Computed values

a shorted capacitor of wurtzite AlN (0001) between W(110) electrodes, 10 cation planes thick, bcc W strained to fit the film, abrupt single-domain model / r²SCAN+rVV10 (remark: not checked against measurements) / lower principal strain of the electrode to fit the film (positive if tensile): -1.7 % / higher principal strain of the electrode to fit the film (positive if tensile): 0.4 %
low-density non-crystalline InGaZnO4 (mass density 5.24 g/cm³), O atom (bonded to 1 In and 2 Ga; 3.12 Å from the defect) at an O vacancy holding one H (charge +1; as H on metal; the missing O was bonded to 2 In and 2 Zn; nearest metals In at 2.0 Å, Zn at 2.2 Å, In at 2.2 Å, Zn at 2.3 Å and Ga at 3.4 Å) / LAK on r²SCAN geometries (remark: such values missed their lab check; a learned potential made the glass) / quadrupole coupling C_Q of ¹⁷O: 4.52 MHz
aqueous oxidation of the Ge-H bond of GeH(GeH3)2-H (a cluster model of germanium) by H2O2 with F⁻, 3 further explicit waters, etchant at 1 mol/L, its parts already together, one-step oxidation / ωB97M-V/C-PCM//B3LYP-D4 (remark: this method missed its lab check; probably too high, as this functional overestimates saddles with a long O-O bond) / Gibbs energy of the transition state relative to the separated reactants (Ge-O forms, H-O forms, Ge-H breaks, O-O breaks and H transfer, 25 °C): 170.2 kJ/mol
a 5-atom Ir cluster on W(110), unreacted with the surface / r²SCAN+rVV10 (remark: this method missed its lab check) / energy of the heaped or upright form less the flat-lying form: 3.45 eV
surface step NH3* + Cl* → NH2* + HCl* on the Al/Ni-terminated (110) face of NiAl / RPBE//rev-vdW-DF2 (remark: not checked against measurements) / reaction energy (each species adsorbed separately): 1.07 eV
an isolated pair of neutral Mo and Sn atoms, lowest electronic state found, spin-unrestricted / scalar-relativistic r²SCAN / net number of unpaired spins (0.8 Å apart): 0.00 / net number of unpaired spins (0.9 Å apart): 0.00 / net number of unpaired spins (1 Å apart): 0.00 / net number of unpaired spins (1.1 Å apart): 0.00 / net number of unpaired spins (1.2 Å apart): 0.00 / net number of unpaired spins (1.3 Å apart): 0.00
ZB GaAs, Si-vacancy pair (Si_As–V_As), charge 0 / r2SCAN (remark: such values missed their lab check; one k-point can split like atoms by about 0.3 eV) / initial-state As 3d binding-energy shift from the perfect crystal (one atom 5.3 Å from the defect's centre, the higher in value of 2 sorts there): 0.21 eV / initial-state As 3d binding-energy shift from the perfect crystal (one atom 6.0 Å from the defect's centre): -0.03 eV
Mo(NtBu)2(NMe2)2 adsorbed on Ru(0001), with a quarter layer of O in hcp hollows (2×2), coverage 0.57 per nm², intact / r²SCAN+rVV10 / deformation energy of the surface: 1.12 eV / deformation energy of the adsorbate: 3.76 eV / interaction energy of the deformed adsorbate and surface: -8.23 eV / nonlocal dispersion term of the adsorption energy: -1.80 eV
the reaction CH3CHO* → CH3CO* + H* on Ir(211) / harmonic transition-state theory on RPBE//rev-vdW-DF2 / log10 of the forward rate constant in s⁻¹ (200 °C): 12.8 / log10 of the forward rate constant in s⁻¹ (300 °C): 12.8 / log10 of the forward rate constant in s⁻¹ (400 °C): 12.9 / log10 of the backward rate constant in s⁻¹ (300 °C, per site at unit coverages): 3.6 / log10 of the reaction probability per collision from the gas (300 °C): 0.0
diamond-cubic Ge (Fd-3m) / HSE06 (partly with r²SCAN force constants) + Boltzmann transport (3- and 4-phonon scattering) (remark: only informally compared with measurements) / lattice thermal conductivity at 300 K (isotopically pure): 75.5 W/(m K)
rutile GeO2, Nb substituting for Ge (Nb_Ge), charge +1, atom: Ge with 6 O at 1.85 to 1.91 Å, 2.9 Å from the defect / HSE06 ΔSCF on r²SCAN geometries (remark: such values missed their lab check) / core-level Ge 2p binding-energy shift (relative to the perfect crystal): 0.40 eV
gas-phase reaction SiH2I2 → SiHI + HI / ωB97M(2)//ωB97M-V (remark: not checked against measurements; the saddle lies below the separated products) / activation enthalpy at 298 K (one step): 245.8 kJ/mol
gaseous RhCp(C2H4)(CO), name: carbonyl(cyclopentadienyl)(ethylene)rhodium / ωB97M-V without VV10//ωB97X-D3(BJ) (remark: not checked against measurements) / mean static electronic polarizability: 18.7 Å³
diamond cubic Si (Fd-3m), C on Si's site next to Sn on Si's site, charge 0, C3v symmetry, local vibrational mode: the 2nd highest of 2 / RPBE at r²SCAN's lattice / harmonic wavenumber (64-site cell, one k-point): 550 cm-1
wurtzite Al0.67Sc0.33N with 8.33% Ti on the cation sublattice and 8.33% C on the anion sublattice, stress-free, one quasi-random Al28Sc16Ti4C4N44 cell / HSE06 (remark: the same calculation in r2SCAN+rVV10 missed its lab check) / electromechanical coupling kt²: 25.3 %
amorphous In-Ga-Zn-O (In:Ga:Zn = 1:3:2), O atom (bonded to 2 Ga and 1 Zn; 2.94 Å from the defect) at an O vacancy (charge 0; the missing O was bonded to 3 Ga; nearest metals Ga at 1.4 Å, Ga at 1.7 Å, Ga at 2.1 Å, Ga at 3.5 Å and Ga at 3.5 Å) / r2SCAN (remark: not checked against measurements; a learned potential made the glass; with the core hole its sign may differ) / initial-state O 1s binding-energy shift (relative to its element's mean in the defect-free film): -0.39 eV / initial-state O 1s binding-energy shift (relative to the same atom without the defect): -0.13 eV
the reaction cyclo[CH2CH2CH2CH2CH2]* → cyclo[CH2CH2CH2CH2CH]* + H* on Mo/N-terminated β-Mo2N(001) / r²SCAN+rVV10//rev-vdW-DF2 (remark: the same calculation in rev-vdW-DF2 missed its lab check) / activation barrier from the adsorbed reactant: 0.74 eV / energy of the transition state relative to the gas-phase reactant: -0.01 eV
freestanding AlN thin film with (11-20) orientation and 10 cation layers derived from the wurtzite structure (P63mc), bare / r²SCAN+rVV10 (remark: not checked against measurements) / mean bond length of N bound to 3 cations (at the surface): 1.81 Å / mean Bader charge of N bound to 3 cations (at the surface): -2.34 e
isolated neutral K–Kr atom pair, lowest electronic state found, relative to the separate atoms / scalar-relativistic ωB97M-V (remark: not checked against measurements) / interaction energy (1.2 Å apart): 69.50 eV / interaction energy (1.3 Å apart): 50.59 eV / interaction energy (1.4 Å apart): 37.54 eV / interaction energy (1.5 Å apart): 27.75 eV / interaction energy (1.6 Å apart): 20.42 eV / interaction energy (1.8 Å apart): 10.93 eV
gas-phase dissociative electron attachment e⁻ + MoMeF5 → MoMeF4 + F⁻ / r²SCAN-D4//ωB97X-D3(BJ) (remark: not checked against measurements) / thermochemical threshold energy at 0 K: 0.35 eV
surface reaction Si2H6(ads) → SiH3SiH2(ads) + H(ads) on C49-TiSi2(021) with Si termination (lattice parameters a < c < b) / optB88-vdW//rev-vdW-DF2 (remark: the same calculation in rev-vdW-DF2 missed its lab check) / activation barrier from the adsorbed reactant: 0.14 eV / energy of the transition state relative to the gas-phase reactant: -0.25 eV
cristobalite-like GeSe2 (I-42d), In substituting for Ge (In_Ge) / DD-RSH-CAM (remark: a lower state may be missing; a further charge may be stable; this method missed its lab check) / highest stable charge: 1 e / lowest stable charge: -1 e
isolated neutral Ni–Mo atom pair, lowest electronic state found / scalar-relativistic r²SCAN / highest occupied orbital energy (0.25 Å apart): -2.86 eV / highest occupied orbital energy (0.3 Å apart): -4.59 eV / highest occupied orbital energy (0.35 Å apart): -3.82 eV / highest occupied orbital energy (0.4 Å apart): -3.74 eV / highest occupied orbital energy (0.45 Å apart): -3.96 eV / highest occupied orbital energy (0.5 Å apart): -4.19 eV
m-HfO2(001) on a-SiO2, interstitial Hf (charge 0; 1.1 Å into the amorphous SiO2 from the interface; nearest its centre are Hf at 0.0 Å, O at 2.0 Å and O at 2.0 Å) in a stack / PBEsol on HSE06 geometries (remark: atoms' shifts narrowly missed their lab check; one small model of the interface; includes a wider rearrangement of the stack; atoms move off their sites) / initial-state Si 2p binding-energy shift caused by the defect (one atom 3.4 Å from the defect's centre): -1.22 eV / initial-state Hf 4f binding-energy shift caused by the defect (one atom 3.4 Å from the defect's centre, the lower in value of 2 sorts there): -0.16 eV / initial-state Hf 4f binding-energy shift caused by the defect (mean over 2 atoms 3.4 Å from the defect's centre, the higher in value of 2 sorts there): -0.07 eV / initial-state Si 2p binding-energy shift caused by the defect (one atom 3.5 Å from the defect's centre): -0.20 eV / initial-state O 1s binding-energy shift caused by the defect (one atom 3.5 Å from the defect's centre): -0.30 eV / initial-state Si 2p binding-energy shift caused by the defect (one atom 3.6 Å from the defect's centre): -0.71 eV
single K impurity in phosphosilicate glass at 1 P : 8 Si, charge +1, mean over cells / r2SCAN (remark: not checked against measurements; the glass is a bond-switching model) / barrier to migrate 10 Å from its lowest site: 1.04 eV
Y dopant on the Hf site at the 180° (010) domain wall in orthorhombic Pca2_1 HfO2, with the tetragonal pattern kept and the polar layers in register, at -1% biaxial strain across the polar axis, charge -1, defect at (0, 0, 0) of the non-polar parent's cell, one defect per 53 Å² of wall, wall moving with oxygen staying in its cation tetrahedron / r²SCAN on r²SCAN+rVV10 geometries (remark: not checked against measurements) / barrier for the same area of wall without the defect: 0.235 eV
electron-induced dipolar dissociation of gaseous CuClBr into Cl⁻ and CuBr⁺ / PBE0-D3(BJ)//ωB97X-D3(BJ) (remark: not checked against measurements) / thermochemical threshold energy at 0 K: 8.70 eV
amorphous In-Ga-Zn-O (In:Ga:Zn = 3:1:1), In atom (neighbours O at 2.12, 2.30, 2.30, 2.35 and 2.35 Å; H at 1.74 Å; nearest metal In at 3.01 Å; 1.74 Å from the defect) at interstitial H (charge -1; as H on metal; nearest metals In at 1.7 Å, In at 2.1 Å, In at 3.1 Å, In at 3.5 Å and Ga at 4.0 Å) / LAK on r²SCAN geometries (remark: such values missed their lab check, which had only other elements; a learned potential made the glass; usually not the lowest form at this charge; includes a lasting rearrangement of the glass) / quadrupole coupling C_Q of ¹¹⁵In: -428 MHz / field-gradient asymmetry η: 0.29
N loss from Ta(CH3O)2N* to give Ta(CH3O)2* and N* on N-terminated ε-TaN(10-11) / optB88-vdW//rev-vdW-DF2 (remark: the same calculation in rev-vdW-DF2 missed its lab check) / activation barrier from the adsorbed reactant: 1.48 eV
TiCl2 adsorbed on Al-terminated γ-TiAl(110) / r²SCAN+rVV10//rev-vdW-DF2 (remark: the same calculation in rev-vdW-DF2 missed its lab check; the energy of spin polarization is rev-vdW-DF2's; the slab's lower magnetic state isn't used) / formation energy (against Ti(s), HCl(g) and H2(g)): -4.02 eV
tetragonal (P42/nmc) Hf0.5Zr0.5O2 with Sr on 3.12% of the cation sites and compensating vacancies on 1.56% of the O sites, clamped to the polar phase's (111) plane at -3% biaxial strain, in its own lowest orientation, one quasi-random Zr16Hf15SrO63 cell / r²SCAN+rVV10 (remark: this method missed its lab check; the tetragonal cell is distorted, and is tetragonal only on average) / mean static permittivity (at fixed strain): 23.4 / static permittivity normal to the film (at fixed strain, with its fourfold axis at about 55° to the film's normal): 21.8 / lowest principal static permittivity (at fixed strain): 17.8 / middle principal static permittivity (at fixed strain): 25.0 / highest principal static permittivity (at fixed strain): 27.5
isolated neutral La–Tl atom pair, lowest electronic state found, relative to the separate atoms / scalar-relativistic MP2 (remark: not checked against measurements; lacks spin-orbit coupling, which matters here) / interaction energy (2 Å apart): 7.093 eV / interaction energy (2.2 Å apart): 2.533 eV / interaction energy (2.4 Å apart): 0.392 eV / interaction energy (2.6 Å apart): -0.663 eV / interaction energy (2.8 Å apart): -1.223 eV